Calculated properties

Compound  Symmetry  System  Theory  Result
AlN  F-43m  +1.5% uniaxial strain along [111], other dimensions held  GGA-PBE  strain energy 3.138 meV per atom; stress along the uniaxial loading direction (positive for tension) 6.337 GPa
Zn4ReGa  F-43m  -  MACE-MPA-0 (machine-learned potential)  formation energy from the elements 0.3 eV atom⁻¹
Hf$_2$WMo$_3$N$_6$  P3m1  -1.6% uniaxial strain along [0001]  r²SCAN  cell volume per atom 11 A^3/atom
NaBi2  Fd-3m  -  LDA  cell volume per atom 33 A^3/atom